Computed values

Calculations on a zinc atom occupying an indium lattice site (ZnIn) (site 2 of 3) in In₅GaN₆ (space group P2, #3) (1/10 substitution) with HSE06 hybrid DFT yield a computed widest gap near the Fermi level of 0.752 eV and a computed gap between filled and empty levels of 0.000 eV.
Calculations on a neutral missing lithium atom (VLi) in Li₂RhO₂F (space group P3̄m1, #164) (54-atom supercell) with HISS yield a computed widest gap near the Fermi level of 3.813 eV, a computed gap between filled and empty levels of 0.501 eV, a net spin moment of the cell of 1 μB and a largest spin moment on one atom of 0.178 μB.